Within HSE06, Rb2SiH4 (P21/m, no. 11) is found to have a calculated band gap of 3.73 eV.
Ba2Pt6SnB (R-3m, no. 166) was studied in r2SCAN, where its calculated band gap equals 0.00 eV.
Within HSE06, AgPdAs2O7 (C2) is found to have a calculated band gap of 1.38 eV.
Within r2SCAN, TiFe3Al2 (P4/mmm, no. 123) is found to have a calculated band gap of 0.00 eV.
Within HSE06, C20H12N2O2 (P-1, no. 2) is found to have a calculated band gap of 1.99 eV.
Within r2SCAN+rVV10, C8H24AsGaSi2 (P-1, no. 2) is found to have a calculated band gap of 4.31 eV.
Within r2SCAN+rVV10, C14H14O3S (P-1, no. 2) is found to have a calculated band gap of 2.82 eV.
La11Ag4Al9 (Cmmm, no. 65) was studied in r2SCAN, where its calculated band gap equals 0.00 eV.
Cs2GaP3O10 (P21/c, no. 14) was studied in r2SCAN, where its calculated band gap equals 5.19 eV.
Within r2SCAN+rVV10, Na2MgZnSb2 (Ibam, no. 72) is found to have a calculated band gap of 0.64 eV.
Within HSE06, Mg3Al2Se6 (R3) is found to have a calculated band gap of 3.16 eV.
Within HSE06, ZnInGeAs3 (Cm) is found to have a calculated band gap of 0.31 eV.
RbTiSbO4 (P21/m, no. 11) was studied in HSE06, where its calculated band gap equals 4.16 eV.
CuSn(BO3)2 (P-1, no. 2) was studied in HSE06, where its calculated band gap equals 4.06 eV.
Au2AgSn (Fm-3m, no. 225) was studied in r2SCAN, where its calculated band gap equals 0.00 eV.
Within HSE06, Cu2SiSe4 (I-42m) is found to have a calculated band gap of 0.00 eV.
Zr3Ga2 (P4/mbm, no. 127) was studied in r2SCAN, where its calculated band gap equals 0.00 eV.
KCaCrCl6 (P-31c, no. 163) was studied in HSE06, where its calculated band gap equals 4.30 eV.
LaMgIrSi2 (I-4m2, no. 119) was studied in r2SCAN, where its calculated band gap equals 0.00 eV.
Fe5NiPt4 (Pmmm, no. 47) was studied in r2SCAN, where its calculated band gap equals 0.00 eV.
YInMo2O8 (P-3m1) was studied in r2SCAN+U, where its calculated band gap equals 3.34 eV.
KAgCl2 (P21/c) was studied in HSE06, where its calculated band gap equals 3.65 eV.
Within HSE06, Ba5VN5 (C2/m, no. 12) is found to have a calculated band gap of 0.37 eV.
Within HSE06, Na2ScCl5 (Cmcm, no. 63) is found to have a calculated band gap of 5.09 eV.